Computed values

With DFT (r2SCAN), we obtain for Mg(O$_2$)$_2$ (magnesium superoxide) in No. 94 a largest local moment of 0.32 μ_B, a μ_0M_s of 0.00 T and an E(lowest non-FM order) − E(FM) of -4 meV per magnetic atom. Calculations on IrAsBr in No. 164 with hybrid DFT (HSE06) yield a calculated band gap of 1.92 eV.